Simulation summary

isolated slab with 6 metal-atom layers built from bulk ferroelectric Pca21 HfO2 in the (100) orientation, polar axis c, 1×2 cell, bare, doped with 1 Ba for Hf and 1 O vacancy per 51 Å² cell, dopants in the second cation layer by LDA on r²SCAN+rVV10 geometries (remark: not checked against measurements; includes a lasting rearrangement of the host) → solution energy (taking up rock-salt BaO and giving off monoclinic HfO2) 0.476 eV per Ba, change on doping in the vacuum-level step (face near the dopants minus far face) -0.13 eV
M-phase (P21/c) Hf0.5Zr0.5O2 (-111) film with 6 layers of metal ions and vacuum on both sides, Hf and Zr in alternate planes, bare, doped with 1 Ba for Hf and 1 O vacancy per 44 Å² cell, dopants in the second cation layer by one-shot HSE06 on r²SCAN+rVV10 orbitals and geometries (remark: not checked against measurements) → solution energy (taking up rock-salt BaO and giving off monoclinic HfO2) 1.750 eV per Ba